DFT results

Q: What does rVV10 give for Ge3S4Te2 (space group P-3m1)?
A: The bulk modulus B_0 is 38 GPa.